Calculated properties

Task: estimate the HSE06 result for missing O atom with H added, near the boundary of amorphous Al2O3 on amorphous InGaZnO4 (distance from interface 1 into the amorphous Al2O3: 2.0 Å) (remark: one site in one model; a lower structure may be missing; the passivant doesn't stay bonded at the defect; includes a wider rearrangement of the stack; its depth differs with its charge; not checked against measurements).
Answer: H dissociation energy to interstitial H 5.2 Å into a-Al2O3, EF at the VBM of a-InGaZnO4 1.55 eV and H dissociation energy to interstitial H 5.2 Å into a-Al2O3, EF at the CBM of a-InGaZnO4 1.55 eV